Computed values

wurtzite aluminum nitride (P6₃mc, No. 186), (Zr_Al + C_N) complex, charge +1, spin 1/2, about C3v symmetry, nucleus: Al with 4 N at 1.88 to 1.96 Å, 7.04 Å from the atom with the most spin by DFT-HSE06 → ²⁷Al CQ 5.46 MHz, η 0.00, Voronoi atomic spin population ρ 0.001 electrons, PAW-sphere p spin population of the atom 0.001 electrons
α-alumina, (Mg_Al + C_O) complex, charge 0, spin 1/2, about C1 symmetry, nucleus: Al with 5 O at 1.85 to 1.98 Å and 1 C at 2.05 Å, 2.05 Å from the atom with the most spin by DD-PBE0 on HSE06 geometries → ²⁷Al CQ -5.04 MHz, Voronoi atomic spin population ρ 0.033 electrons